DFT results

* V2Mn3 intermetallic [I4/mmm]: PET-OMat-S (machine-learned potential) (remark: without LO-TO splitting) top zone-centre optical mode 316 1/cm
* Ti4C3O [Cmmm]: r2SCAN meta-GGA lattice parameter along the a axis 6.122 angstrom, cell length b 8.617 angstrom, c lattice constant 3.038 angstrom, volumetric mass density 5.045 g cm⁻³, mean nearest-neighbour distance 2.133 angstrom
* Pb3TeO4I2 [Amm2]: r2SCAN+rVV10 ΔE_f -1.27 eV atom⁻¹
* AlGa3Se6 [P1]: rSCAN (remark: doubtful) orientationally averaged effective hole mass (harmonic average) 0.618 m_e
* zinc-blende CdS [F-43m], under biaxial strain of +0.5% in the (110) plane: DFT (PBEsol) strain energy per atom 0.243 meV atom⁻¹, ⟨σ_∥⟩ (tension positive) 0.454 GPa
* Cs2Sb2STe3 [P1]: PBE0-1/3 calculated E_gap 3.02 eV
* Rb2In2SiGe3O12 [P1]: DFT (PBEsol) Debye temperature derived from elastic moduli 416.7 K
* rubidium lithium cadmium sulfide (RbLiCdS2) [I-4m2]: r2SCAN meta-GGA lattice parameter along the a axis 4.196 angstrom, c lattice constant 13.85 angstrom, volumetric mass density 3.662 g cm⁻³, mean nearest-neighbour distance 2.753 angstrom, average distance from S to its 4 nearest neighbors 2.543 angstrom
* TiAuIn2 [P4/mmm], -3.6% uniaxial strain along [001]: r2SCAN meta-GGA (remark: without LO-TO splitting) top zone-centre optical mode 231 1/cm
* cobalt silicide (Co3Si2) [R-3m]: r2SCAN+rVV10 V/N 11.6 Å3/atom
* tin lead telluride (Sn5PbTe6) [P-31m]: DFT-LDA (remark: doubtful: it includes the strain energy of another functional's geometry) ΔE_f -0.20 eV atom⁻¹
* Ag2HgSiS2Se2 [C2]: DFT (PBEsol) V/N 23.2 Å3/atom